crystal, symmetry, system, functional, result
B2NP (1 1 0) surface, Pmc2_1, t_film = 12.5 Å, HSE06, computed minimum direct energy gap 2.082 eV
CuRuMo2 (1 1 0) surface, P4mm, t_film = 9.0 Å, optB88-vdW, E_vac − E_F 4.64 eV
Pd8PtSr3, C2/m, "neutral interstitial Sr, 36-atom simulation cell", HSE06, DOS within ~0.4 eV of E_F 0.398 states/eV per atom
Ga2Mg2S5, P-3m1, "free-standing 2D crystal, 2L", LDA, VBM depth below vacuum 5.59 eV
Cd2Cs2OSe2 (0 1 0) surface, C2/m, t_film = 8.7 Å, EV93, VBM depth below vacuum 3.95 eV
CuBa2O3, Immm, "Ru replacing Cu, 1 of 5 replaced", SevenNet-0 (machine-learned potential), substitutional energy 0.14 eV
Zr3O, P6322, "Pb substituting for Zr, 1 in 18", HSE06, substitutional energy 1.06 eV
WV2, I4/mmm, "neutral missing vanadium atom, 27-atom simulation cell", r2SCAN+D3(BJ)-ATM, DOS within ~0.4 eV of E_F 1.183 states/eV per atom